## orthorhombic ZnCd2Se3 (110) surface (Cmc21), film 12.3 angstroms in thickness
r2SCAN results
surface energy: 0.32 J/m²

## hexagonal SnAuBa (P-6m2)
PBEsol results
lattice constant a: 4.858 Å
lattice constant c: 4.321 Å
density: 8.518 g/cm³
mean distance to the nearest neighbour: 3.050 Å
shortest distance between two atoms: 2.805 Å

## CrFe4Ir (F-43m), neutral Cr vacancy, 24-atom cell, from the pure elements
PBEsol results
remark: doubtful
formation energy: 3.47 eV

## ScTaGa (P4/nmm), (001) surface, 14.9 Å film
rev-vdW-DF2 results
work function: 3.68 eV

## cubic Ba4Te3Se (Im-3m)
HSE06 results
formation energy: -1.91 eV per atom

## monoclinic Ge3SSeTe (010) surface (Cm), film 7.9 angstroms in thickness
LDA results
ionization potential: 4.97 eV

## tetragonal CuRhHf4 (P4/mmm), Au(Cu), on 1 of 4 sublattice sites
PBEsol results
substitution energy: -0.85 eV

## In3Al2As4Sb (Imm2)
WC results
calculated band gap: 0.20 eV

## rock-salt CaO (Fm-3m), Ge substituting for O, 1 in 27
HSE06 results
remark: doubtful: the run may have ended in a false, metastable or unconverged electronic or spin state
calculated widest gap near the Fermi level: 1.777 eV
calculated gap between filled and empty levels: 0.000 eV
measured: undoped CaO (Fm-3m): band gap = 6.9 eV (direct, optical)

## monoclinic HfSiGe5C7 (Cm)
r2SCAN results
density: 6.324 g/cm³
mean distance to the nearest neighbour: 1.962 Å
lattice constant a: 23.56 Å
lattice constant b: 3.248 Å
lattice constant c: 4.574 Å
β of the conventional cell: 101.2 °

## monoclinic Sn2TiS2TeSe3 (Cm)
r2SCAN+D3(BJ) results
volume: 25.3 Å³ per atom

## monoclinic Mo8NbTa2 (001) surface (C2/m), film 20.5 angstroms in thickness
PBEsol results
surface energy: 3.57 J/m²

## tetragonal ZnSr4Ba (P4/mmm)
PBEsol results
bulk modulus: 14 GPa

## zircon-type ZrSiO4
SCAN+rVV10 results
formation energy: -3.55 eV per atom
measured: formation enthalpy = -3.5125 eV/atom (zircon)

## In4Te3S (Pm)
PBEsol results
bulk modulus: 37 GPa

## tetragonal Ni4Pt4Co (100) surface (I4/mmm), film 15.8 angstroms in thickness
r2SCAN+rVV10 results
remark: doubtful: it includes the strain energy of another functional's geometry
surface energy: 2.59 J/m²

## hexagonal Ir3Nb (10-10) surface (P63/mmc), film 9.6 angstroms in thickness
rev-vdW-DF2 results
remark: doubtful: it includes the strain energy of another functional's geometry
surface energy: 3.31 J/m²

## Pd4CuGaAs (P4/mmm), neutral He interstitial, 28-atom cell, from the pure elements
PBEsol results
formation energy: 1.43 eV

## beta-strontium orthosilicate, Ba(Sr) (8-fold site), on 1 of 8 sublattice sites
LDA results
remark: doubtful: it includes the strain energy of another functional's geometry
substitution energy: 0.59 eV

## cubic PtFeMnTi (F-43m)
PET-OMat-S (machine-learned potential) results
bulk modulus: 154 GPa

## rhombohedral BiBa2I (R-3m)
PBEsol results
formation energy: -1.42 eV per atom

## La4PdPSeS (P2/m)
LAK results
remark: doubtful: it includes the strain energy of another functional's geometry
energy of mixing from La4PdPS2 and La4PdPSe2 in the P2/m structure: -1.330 meV/atom

## orthorhombic Mn3B2O6 (Pnnm), S(O) (site 1 of 2), on 1 of 24 sublattice sites
AM05+U results
remark: not the ground state
net spin moment of the cell: 60 μB
largest spin moment on one atom: 4.674 μB

## tetragonal Mg2BaSi2 (100) surface (I4/mmm), film 6.9 angstroms in thickness
r2SCAN+SOC results
density of states within about 0.2 eV of the Fermi level: 0.482 states/eV per atom